compound; symmetry; system; functional; result
cubic Ti12Fe12N5; No. 216; -; r2SCAN; "volumetric mass density 6.22 g/cm3; signed distance to the hull of all other phases (positive above) 66 meV/atom; E_coh per atom 5.47 eV per atom; total density of states (TDOS) at E_F 0.64 per eV per atom"
monoclinic Li2Ca2NdYF12; No. 5; (13-1) surface plane; r2SCAN; γ_surf 0.5 J m⁻²
W2Te3; R-3; -; r²SCAN+rVV10; magnetic moment 0.0 μB per atom
trigonal Rh2Sn6Ge; No. 164; -; r2SCAN; "volumetric mass density 7.19 g/cm3; signed distance to the hull of all other phases (positive above) 83 meV/atom; E_coh per atom 4.00 eV per atom; total density of states (TDOS) at E_F 0.25 per eV per atom"